First-principles data

A magnesium-for-titanium substitution in tetragonal perovskite BTO (Mg doping level: 25%) was studied in DFT-PBEsol, where its net spin moment of the cell equals 1.994 μB and its largest spin moment on one atom equals 0.114 μB.

Within DFT-r2SCAN, a neutral boron vacancy (site 3 of 3) in Sr$_2$H$_3$B$_5$O$_{11}$ [C2] (42-atom simulation cell) is found to have a net spin moment of the cell of 1 μB and a largest spin moment on one atom of 0.600 μB.

An antimony-for-phosphorus substitution (4-fold site) in Sr$_2$MnPt$_7$P$_3$ [F222] (substituted fraction x = 1/6) was studied in DFT-HSE06, where its net spin moment of the cell equals 10.9 μB and its largest spin moment on one atom equals 4.510 μB.

Within DFT-r2SCAN, a silver-for-ruthenium substitution in CrRuIr$_6$ [P4/mmm] (substituted fraction x = 1/4) (remark: doubtful) is found to have a net spin moment of the cell of 6.712 μB.

A cobalt-for-zinc substitution (site 1 of 2) in α-zinc orthovanadate (substituted fraction x = 1/6) was studied in DFT (LDA), where its net spin moment of the cell equals 3.001 μB and its largest spin moment on one atom equals 2.477 μB.

A chromium-for-indium substitution in IGZO (InGaZnO$_4$) [R3m] (substituted fraction x = 1/4) was studied in r2SCAN+rVV10, where its net spin moment of the cell equals 3 μB and its largest spin moment on one atom equals 2.643 μB.

Within vdW-DF2, C substituting for O (site 4 of 5) in CaGe2O5 [P-1] (10% C) is found to have a net spin moment of the cell of 2 μB and a largest spin moment on one atom of 1.552 μB.

Within DFT-r2SCAN, a neutral Sc vacancy (site 2 of 2) in YSc3Al2N6 [P2/m] (24-atom cell) (remark: doubtful: the moment doesn't fit the electron count, so bands are partly filled on this k-mesh) is found to have a net spin moment of the cell of 1.819 μB and a largest spin moment on one atom of 0.226 μB.

Within WC, a rhodium-for-silicon substitution in Si$_2$CN$_4$ [Aea2] (Rh doping level: 6.25%) is found to have a net spin moment of the cell of 1 μB and a largest spin moment on one atom of 0.393 μB.

Within DFT-PBEsol, a neutral niobium antisite on the magnesium site in MgNbOsGa [F-43m] (32-atom simulation cell) (remark: doubtful: the moment doesn't fit the electron count, so bands are partly filled on this k-mesh) is found to have a net spin moment of the cell of 0.630 μB and a largest spin moment on one atom of 0.206 μB.

A neutral nickel antisite on the magnesium site (site 1 of 3) in Mg$_5$Ni$_3$O$_8$ [R-3m] (32-atom simulation cell) was studied in DFT-r2SCAN (remark: doubtful: two programs disagree under PBEsol), where its net spin moment of the cell equals 14 μB.

Within DFT (LDA), a carbon-for-nitrogen substitution (site 2 of 4) in Ga$_6$AlN$_7$ [I-4m2] (C doping level: 7.14%) (remark: doubtful) is found to have a net spin moment of the cell of 0.400 μB and a largest spin moment on one atom of 0.211 μB.

Within r2SCAN+D3(BJ)-ATM, a neutral selenium vacancy (site 6 of 8) in Hf$_4$ZrS$_2$Se$_8$ [P3m1] (45-atom simulation cell) (remark: doubtful) is found to have a net spin moment of the cell of 0.201 μB and a largest spin moment on one atom of 0.025 μB.

Within vdW-DF2, a zinc-for-aluminum substitution (site 3 of 3) in Al$_3$B$_3$As$_4$Sb$_2$ [P3m1] (Zn doping level: 16.7%) (remark: doubtful) is found to have a net spin moment of the cell of 0.157 μB and a largest spin moment on one atom of 0.028 μB.

A gallium-for-molybdenum substitution (site 2 of 2) in Zn$_3$Mo$_2$O$_9$ [P2$_1$/m] (substituted fraction x = 1/4) was studied in DFT-PBEsol, where its net spin moment of the cell equals 2.977 μB and its largest spin moment on one atom equals 0.570 μB.

Within DFT-r2SCAN, a carbon-for-nitrogen substitution (next to 2 In and 4 Sc) in Sc$_3$InN$_4$ [I4/mmm] (C doping level: 6.25%) (remark: doubtful: the moment doesn't fit the electron count, so bands are partly filled on this k-mesh) is found to have a net spin moment of the cell of 0.699 μB and a largest spin moment on one atom of 0.218 μB.

Within r2SCAN+D3(BJ), Ag substituting for Ge in thortveitite-type Sc2Ge2O7 [C2/m] (1 in 6) is found to have a net spin moment of the cell of 1 μB and a largest spin moment on one atom of 0.591 μB.

A neutral Br vacancy (site 2 of 2) in Tl2PdClBr3 [Amm2] (28-atom cell) was studied in DFT-PBEsol, where its net spin moment of the cell equals 1 μB and its largest spin moment on one atom equals 0.519 μB.

Within DFT-r2SCAN, a neutral silicon vacancy (site 5 of 5) in SnSi$_{11}$ [P31m] (36-atom simulation cell) (remark: doubtful) is found to have a net spin moment of the cell of 0.499 μB and a largest spin moment on one atom of 0.117 μB.

Within DFT-PBEsol, Hf substituting for Ta in ScTaFe4 [F-43m] (1 in 4) (remark: doubtful) is found to have a net spin moment of the cell of 23.09 μB.

Within DFT-r2SCAN, a neutral In vacancy (site 1 of 2) in CrAu12In3 [P4/mmm] (32-atom cell) (remark: doubtful) is found to have a net spin moment of the cell of 8.602 μB.

Within SOGGA, a phosphorus-for-oxygen substitution (site 3 of 4) in dolerophanite (Cu$_2$SO$_5$) (substituted fraction x = 1/20) (remark: doubtful: the moment doesn't fit the electron count, so bands are partly filled on this k-mesh) is found to have a net spin moment of the cell of 3.784 μB and a largest spin moment on one atom of 0.596 μB.

Within rVV10, a germanium-for-nitrogen substitution in C$_2$NH$_8$Br [P2$_1$/m] (substituted fraction x = 1/4) is found to have a net spin moment of the cell of 1 μB and a largest spin moment on one atom of 0.198 μB.

A sulfur-for-chlorine substitution (site 2 of 2) in KLaIn$_2$Cl$_6$ [R3] (substituted fraction x = 1/18) was studied in DFT-PBEsol, where its net spin moment of the cell equals 1 μB and its largest spin moment on one atom equals 0.242 μB.